{"compound": "ZnRb₂Sb₂Te₅", "space_group": "Pnnm", "method": "HSEsol", "ΔEf [eV/atom]": -0.57}
{"compound": "Ta2MoO7", "space_group": "C2/c", "method": "r2SCAN+U", "ΔEf [eV/atom]": -2.84}
{"compound": "TcClF₃", "space_group": "P4̄2₁m", "method": "r2SCAN+rVV10", "ΔEf [eV/atom]": -2.03}
{"compound": "LuEu₂S₃", "space_group": "P3̄m1", "method": "r2SCAN meta-GGA", "ΔEf [eV/atom]": -2.34}
{"compound": "InPd₃Si₄", "space_group": "P6̄2m", "method": "r2SCAN meta-GGA", "ΔEf [eV/atom]": -0.32}
{"compound": "Sc₃YO₆", "space_group": "P2₁/m", "method": "r2SCAN meta-GGA", "ΔEf [eV/atom]": -3.82}
{"compound": "TcTi₂Sr₃O₉", "space_group": "C2/m", "method": "r2SCAN+U", "ΔEf [eV/atom]": -3.15}
{"compound": "PdBiLaS₅", "space_group": "Pca2₁", "method": "r2SCAN+rVV10", "ΔEf [eV/atom]": -1.03}
{"compound": "Ti₄Co₂N₃", "space_group": "P4/mmm", "method": "GGA-PBEsol", "ΔEf [eV/atom]": -1.37}
{"compound": "SrIn2WTe6", "space_group": "P1", "method": "r2SCAN meta-GGA", "ΔEf [eV/atom]": -0.63}
{"compound": "Te₂S", "space_group": "C2", "method": "r2SCAN+rVV10", "ΔEf [eV/atom]": 0.03}
{"compound": "MoSn₂Te₅", "space_group": "P1̄", "method": "r2SCAN+rVV10", "ΔEf [eV/atom]": -0.24}
{"compound": "Sc₃BiO₆", "space_group": "P2₁/c", "method": "r2SCAN+rVV10", "ΔEf [eV/atom]": -3.23}
{"compound": "Sr3NiO4", "space_group": "C2/m", "method": "r2SCAN+U", "ΔEf [eV/atom]": -2.55}
{"compound": "Ge₃MoO₆", "space_group": "P1̄", "method": "r2SCAN+U", "ΔEf [eV/atom]": -1.70}
{"compound": "IrCu₂O₅", "space_group": "P3̄m1", "method": "r2SCAN meta-GGA", "ΔEf [eV/atom]": -0.48}